bare TaN(100) (cubic, distorted), reaction MoO2(acac)2 → C10H13MoO6* + H* (by C-H scission, with the H going to the surface's N; MoO2(acac)2 = bis(acetylacetonato)dioxomolybdenum), 1.54 nm² cell by optB88-vdW//r²SCAN+rVV10 (remark: r2SCAN+rVV10 missed its lab check on barriers; crowded by its periodic images; its electronic state is in doubt; other bonds change too; the ideal slab's distortion is peculiar to this cell) → largest barrier from any local minimum along the path 1.25 eV